Simulation summary

Q: What does MACE-MPA-0 (machine-learned potential) give for InGa2AlO6 [No. 146] (R3 ordering, 42% unlike pairs)?
A: The energy relative to the R3 order with 100% unlike pairs is 6.915 meV/atom.

Task: estimate the DFT (PBEsol) result for Sc2InGaO6 [No. 146] (R3 ordering, 12% unlike pairs) (remark: doubtful: it includes the strain energy of another functional's geometry).
Answer: energy relative to the R3 order with 100% unlike pairs -10.56 meV/atom